Simulation summary

1. ZrTiS2Se2, sheet, ε_xx = +2%, other strain components zero, x ∥ shortest lattice vector: r²SCAN (remark: doubtful) valence band maximum below the vacuum level 5.9 eV
2. ordered W0.5Mo0.5S2, sheet: TPSS valence band maximum below the vacuum level 5.9 eV
3. ordered Hf0.8Zr0.2S2, sheet, uniaxial ΔL/L_0 = +3% along the in-plane direction orthogonal to a shortest lattice vector: HSE06@PBE valence band maximum below the vacuum level 6.8 eV
4. ordered SiAs0.5P0.5, sheet, under an in-plane biaxial strain of +2%: GGA-PBE (remark: doubtful) valence band maximum below the vacuum level 5.7 eV